First-principles data

compound & space group & case & functional & remark & result & experiment \\
\hline
RbF$_5$ & I4$_1$/amd & - & r2SCAN & - & density 3.097 g/cm³; mean distance to the nearest neighbour 1.897 Å; lattice constant a 5.645 Å; lattice constant c 12.15 Å; mean distance from the Rb site to its 12 nearest neighbours 2.942 Å & - \\
CdTi$_2$ & P6$_3$/mmc & - & r2SCAN & - & density 6.238 g/cm³; mean distance to the nearest neighbour 2.774 Å; lattice constant a 4.716 Å; lattice constant c 5.754 Å; mean distance from the Cd site to its 11 nearest neighbours 2.945 Å & - \\
CuZn$_5$SiO$_8$ & Immm & - & r2SCAN & - & density 6.020 g/cm³; mean distance to the nearest neighbour 1.936 Å; lattice constant a 5.770 Å; lattice constant b 6.001 Å; lattice constant c 8.707 Å; mean distance from the Cu site to its 6 nearest neighbours 2.132 Å & - \\
Ba$_2$AgKSb$_2$ & P$\bar{6}$m2 & - & r2SCAN & - & density 5.084 g/cm³; mean distance to the nearest neighbour 3.369 Å; lattice constant a 5.913 Å; lattice constant c 14.35 Å; mean distance from the Ag site to its 14 nearest neighbours 3.764 Å & - \\
Ni$_2$YbO$_4$ & C2/m & - & r2SCAN & - & density 7.560 g/cm³; mean distance to the nearest neighbour 1.868 Å; lattice constant a 5.825 Å; lattice constant b 3.375 Å; lattice constant c 8.156 Å; β of the conventional cell 103.8 ° & - \\
FeLaBaAsO$_6$ & Cm & - & r2SCAN & - & density 6.787 g/cm³; mean distance to the nearest neighbour 2.017 Å; lattice constant a 9.662 Å; lattice constant b 5.595 Å; lattice constant c 5.541 Å; β of the conventional cell 124.7 ° & - \\
ZnPbSe$_2$ & P4/mmm & - & r2SCAN & - & density 7.283 g/cm³; mean distance to the nearest neighbour 2.893 Å; lattice constant a 4.119 Å; lattice constant c 5.785 Å; mean distance from the Zn site to its 6 nearest neighbours 2.906 Å & - \\
Ga$_3$Cu$_{12}$Ir & P4/mmm & - & PBEsol & - & density 9.948 g/cm³; mean distance to the nearest neighbour 2.547 Å; lattice constant a 3.685 Å; lattice constant c 14.31 Å; mean distance from the Cu site to its 12 nearest neighbours 2.580 Å & - \\
Al$_2$In$_3$PSb$_4$ & C2 & - & r2SCAN & - & density 4.982 g/cm³; mean distance to the nearest neighbour 2.591 Å; lattice constant a 13.89 Å; lattice constant b 6.261 Å; lattice constant c 9.868 Å; β of the conventional cell 134.6 ° & - \\
Tl$_2$SbBi & Ima2 & - & r2SCAN & - & density 7.803 g/cm³; mean distance to the nearest neighbour 2.926 Å; lattice constant a 9.618 Å; lattice constant b 9.630 Å; lattice constant c 13.59 Å & - \\
BiAu$_3$ & Pmmn & - & r2SCAN & - & density 15.82 g/cm³; mean distance to the nearest neighbour 2.884 Å; lattice constant b 5.897 Å; lattice constant c 6.281 Å; mean distance from the Bi site to its 12 nearest neighbours 3.227 Å & - \\
Ba$_2$GeSe$_2$S$_2$ & P2$_1$/m & - & HSE06 & - & density 4.519 g/cm³; mean distance to the nearest neighbour 2.518 Å; lattice constant a 6.881 Å; lattice constant b 7.112 Å; lattice constant c 9.036 Å; β of the conventional cell 108.9 ° & - \\
AlLiCu$_4$ & C2/m & - & PBEsol & - & density 6.693 g/cm³; mean distance to the nearest neighbour 2.543 Å; lattice constant a 8.137 Å; lattice constant b 3.556 Å; lattice constant c 5.217 Å; β of the conventional cell 108.8 ° & - \\
Ni$_2$VSi$_3$ & Ibam & - & r2SCAN & - & density 5.274 g/cm³; mean distance to the nearest neighbour 2.335 Å; lattice constant a 5.399 Å; lattice constant b 11.05 Å; lattice constant c 5.332 Å & - \\
CuAu2Sn4 & R-3m & - & r2SCAN & - & density 9.751 g/cm³; mean distance to the nearest neighbour 2.712 Å; lattice constant a 4.464 Å; lattice constant c 27.60 Å; mean distance from the Cu site to its 8 nearest neighbours 2.758 Å & - \\
GeBi$_2$Te$_4$ & R3m & R3m order with 20% unlike pairs & r2SCAN+rVV10 & - & density 7.261 g/cm³; mean distance to the nearest neighbour 3.019 Å & GeBi2Te4 (hexagonal, R-3m): density 7.54 g/cm³ \\
Zr$_3$MgP & Pm$\bar{3}$m & - & r2SCAN & - & density 4.623 g/cm³; mean distance to the nearest neighbour 2.657 Å; lattice constant a 4.907 Å; mean distance from the P site to its 6 nearest neighbours 2.453 Å & - \\
Ga$_2$Co$_2$Sc & I4/mmm & - & r2SCAN & - & density 6.767 g/cm³; mean distance to the nearest neighbour 2.440 Å; lattice constant a 3.930 Å; lattice constant c 9.604 Å; mean distance from the Sc site to its 16 nearest neighbours 3.069 Å & - \\
Ti3ZrBi2P2 & P-3m1 & P3m1 order with 4% unlike pairs & r2SCAN & - & density 7.568 g/cm³; mean distance to the nearest neighbour 2.596 Å & - \\
BaSrCrSnO6 & F-43m & +1.5% biaxial strain in the (001) plane & r2SCAN & - & density 6.308 g/cm³; mean distance to the nearest neighbour 2.129 Å; shortest distance from Sn to its first shell of neighbours 2.050 Å; longest distance from Sn to its first shell of neighbours 2.074 Å; strain normal to the (001) plane -1.236 % & - \\
HgAuCsO$_2$ & Cmme & - & r2SCAN & - & density 8.312 g/cm³; mean distance to the nearest neighbour 2.290 Å; lattice constant a 6.750 Å; lattice constant b 13.16 Å; lattice constant c 5.058 Å; mean distance from the O site to its first shell of neighbours 2.037 Å & - \\
rhombohedral erbium oxyfluoride & - & - & rVV10 & - & density 8.414 g/cm³; mean distance to the nearest neighbour 2.328 Å; lattice constant a 3.817 Å; lattice constant c 18.98 Å; mean distance from the Er site to its 8 nearest neighbours 2.357 Å & a = 3.782, c = 18.81 Å (rhombohedral, hexagonal axes); ErOF (phase not stated): density 8.65 g/cm³ \\
Ti4Mo3 & I4/mmm & - & r2SCAN & - & density 6.976 g/cm³; mean distance to the nearest neighbour 2.707 Å; lattice constant a 3.174 Å; lattice constant c 22.65 Å; mean distance from the Ti site to its 8 nearest neighbours 2.813 Å & - \\
Au$_8$SF$_6$ & R$\bar{3}$ & - & r2SCAN & - & density 11.75 g/cm³; lattice constant a 9.247 Å; mean distance from the Au site to its first shell of neighbours 2.437 Å & - \\
InCu$_4$Co & F$\bar{4}$3m & - & r2SCAN & doubtful: the cells may be in different spin or electronic states, so their differences needn't come from the stated change & density 9.007 g/cm³; mean distance to the nearest neighbour 2.538 Å; shortest distance from In to its first shell of neighbours 2.824 Å; longest distance from In to its first shell of neighbours 2.948 Å & - \\
Ca2TlGaN2 & P4mm & - & r2SCAN & - & density 6.034 g/cm³; mean distance to the nearest neighbour 2.126 Å; lattice constant a 3.647 Å; lattice constant c 7.910 Å; mean distance from the Tl site to its first shell of neighbours 2.168 Å & - \\
Zr$_4$P$_3$O & Cmmm & - & r2SCAN & - & density 5.806 g/cm³; mean distance to the nearest neighbour 2.505 Å; lattice constant a 7.268 Å; lattice constant b 10.25 Å; lattice constant c 3.637 Å; mean distance from the P site to its 6 nearest neighbours 2.600 Å & - \\
Nb2TiVO8 & Cmmm & - & r2SCAN & - & density 5.142 g/cm³; mean distance to the nearest neighbour 1.984 Å; lattice constant a 6.581 Å; lattice constant b 6.679 Å; lattice constant c 6.063 Å; mean distance from the Nb site to its 6 nearest neighbours 2.004 Å & - \\
Sn8S5SeTe2 & P2/m & - & r2SCAN & - & density 5.608 g/cm³; mean distance to the nearest neighbour 2.939 Å; lattice constant a 7.330 Å; lattice constant b 4.235 Å; lattice constant c 13.98 Å; β of the conventional cell 99.91 ° & - \\
Al$_2$CuCo & Cmme & - & r2SCAN & - & density 6.033 g/cm³; mean distance to the nearest neighbour 2.480 Å; lattice constant a 4.970 Å; lattice constant b 7.830 Å; lattice constant c 4.991 Å; mean distance from the Co site to its 14 nearest neighbours 2.677 Å & - \\
Ba2SnO2S2 & P21/m & - & r2SCAN & - & density 4.902 g/cm³; mean distance to the nearest neighbour 2.303 Å; lattice constant a 6.882 Å; lattice constant b 6.303 Å; lattice constant c 7.992 Å; β of the conventional cell 107.0 ° & - \\
Ge$_2$SnSSe$_2$ & C2 & C2 order with 56% unlike pairs & r2SCAN & - & density 5.174 g/cm³; mean distance to the nearest neighbour 2.588 Å; lattice constant a 6.916 Å; lattice constant b 13.06 Å; lattice constant c 6.942 Å; β of the conventional cell 111.7 ° & - \\